First-principles data

- second intermediate in the aqueous cleavage of the Si-N bond of Si(NHSiH3)2(OH)-NHSiH3 (a cluster model of silicon nitride) by F⁻ with NH4⁺, 3 further explicit waters, etchant at 1 mol/L, its parts already together, associative path; at this point: adduct: ωB97M-V/SMD//B3LYP-D4 WBI(Si–N_leaving) 0.41, q_IAO(central Si) 1.78 e, partial charge on the leaving nitrogen from intrinsic atomic orbital analysis -0.95 e, Si–F Wiberg index for the newly created bond 0.45
- the fourth intermediate in the aqueous cleavage of the Si-N bond of SiF3-NHCH3 (a cluster model of SiCN) by H3PO4, 3 further explicit waters, etchant at 1 mol/L, associative path; at this point: adduct: ωB97M-V/SMD//B3LYP-D4 WBI(Si–N_leaving) 0.44, q_IAO(central Si) 1.93 e, partial charge on the leaving nitrogen from intrinsic atomic orbital analysis -0.61 e